First-principles data

SnBi<sub>3</sub>O<sub>7</sub> in C222<sub>1</sub> was studied in DFT-r2SCAN, where its net magnetic moment μ equals 0.00 μ_B/atom.
Within r2SCAN+U, Mn<sub>4</sub>Sr<sub>7</sub>O<sub>13</sub> in P2<sub>1</sub>/c is found to have a net magnetic moment μ of 0.00 μ_B/atom.
NaSiAsTe in Pca2<sub>1</sub> was studied in DFT-r2SCAN, where its net magnetic moment μ equals 0.00 μ_B/atom.
ZnTe<sub>2</sub> in Pa-3 was studied in DFT-r2SCAN, where its net magnetic moment μ equals 0.00 μ_B/atom.
Within r2SCAN+rVV10, ZnLu<sub>2</sub>S<sub>4</sub> in P-3m1 is found to have a net magnetic moment μ of 0.00 μ_B/atom.
BaSeF in C2/m was studied in r2SCANh, where its net magnetic moment μ equals 0.00 μ_B/atom.
Within DFT-PBEsol, Re<sub>4</sub>MoSi<sub>3</sub> in I4/mcm is found to have a net magnetic moment μ of 0.00 μ_B/atom.
Within HSE06+D3, Ge<sub>6</sub>Sb<sub>3</sub>As in R3m is found to have a net magnetic moment μ of 0.00 μ_B/atom.
TiTaMo in C2/m was studied in DFT-r2SCAN, where its net magnetic moment μ equals 0.00 μ_B/atom.
Within DFT-r2SCAN, WSi<sub>2</sub>As<sub>4</sub> in P-6m2 is found to have a net magnetic moment μ of 0.00 μ_B/atom.
Within r2SCAN+rVV10, Ta<sub>2</sub>SbAs in P-6m2 is found to have a net magnetic moment μ of 0.00 μ_B/atom.
SnIn<sub>7</sub>Ni<sub>4</sub>O<sub>16</sub> in P2/m was studied in r2SCANh (remark: the magnetic order is undecided), where its net magnetic moment μ equals 0.00 μ_B/atom.
Within DFT-r2SCAN, orthorhombic lead hafnate in Pbam is found to have a net magnetic moment μ of 0.00 μ_B/atom.
MgCdB24C4 in Imm2 was studied in DFT-r2SCAN, where its net magnetic moment μ equals 0.00 μ_B/atom.
Within r2SCAN+rVV10, CsIn2SbAs in Pnma is found to have a net magnetic moment μ of 0.00 μ_B/atom.
Ta2O3F3 in C2/c was studied in DFT-r2SCAN, where its net magnetic moment μ equals 0.00 μ_B/atom.
Within r2SCANh, 15R-ZnS in R3m is found to have a net magnetic moment μ of 0.00 μ_B/atom.
SnInTa<sub>4</sub>B<sub>4</sub> in P-6m2 was studied in DFT-r2SCAN, where its net magnetic moment μ equals 0.00 μ_B/atom.
Within DFT-r2SCAN, Zr3Nb2Sb3 in P63/mcm is found to have a net magnetic moment μ of 0.00 μ_B/atom.
Within DFT-r2SCAN, V3N2 in R-3c is found to have a net magnetic moment μ of 0.00 μ_B/atom.
Within DFT-r2SCAN, LuGeAsTe4 in Pnma is found to have a net magnetic moment μ of 0.00 μ_B/atom.
Within DFT-r2SCAN, Ti<sub>3</sub>CoI<sub>2</sub> in P6<sub>3</sub>mc is found to have a net magnetic moment μ of 0.17 μ_B/atom.
Ga<sub>10</sub>Pt<sub>3</sub>Ru<sub>3</sub> in P-4n2 was studied in DFT-r2SCAN, where its net magnetic moment μ equals 0.00 μ_B/atom.
ZnMgSi<sub>2</sub>P<sub>4</sub> in C2 was studied in r2SCAN+rVV10, where its net magnetic moment μ equals 0.00 μ_B/atom.